DFT-r2SCAN run on Ni2RhTe4 [P-1] finished: colour parameter L* = 77, CIELAB a* = 0.00, yellowness (b*) = 3, CIE 1976 a,b chroma = 3
DFT-r2SCAN run on BaPd5As2 [Immm, orthorhombic] finished: colour parameter L* = 72, CIELAB a* = -1, yellowness (b*) = 1, CIE 1976 a,b chroma = 2